First-principles data

Within r2SCAN meta-GGA, Nb14MoIr [P4/mmm] is found to have a DOS at the Fermi level of 0.95 per eV per atom.